DFT results

- C (Fd-3m), Al on C's site next to O on C's site, charge -2, spin 1/2, about C1 symmetry, nucleus: C with 4 C at 1.53 to 1.55 Å, 2.31 Å from the atom with the most spin: hybrid DFT (HSE06) isotropic ¹³C hyperfine coupling a 58.3 MHz, axial ¹³C hyperfine coupling b (A∥ = a + 2b) 4.84 MHz, net spin on the atom (in its Voronoi cell) 0.046 electrons, net s spin on the atom (in its PAW sphere) 0.008 electrons, net p spin on the atom (in its PAW sphere) 0.023 electrons
- 4H-silicon carbide (P6$_3$mc), Rh interstitial defect (Rh$_{\mathrm{i}}$), 4H polytype, charge 0, spin 1/2, about C1 symmetry, nucleus: C with 4 Si at 1.81 to 2.03 Å and 1 Rh at 2.18 Å, 3.34 Å from the atom with the most spin: DD-PBE0 on HSE06 geometries isotropic ¹³C hyperfine coupling a 1.85 MHz, axial ¹³C hyperfine coupling b (A∥ = a + 2b) 3.86 MHz, net spin on the atom (in its Voronoi cell) 0.037 electrons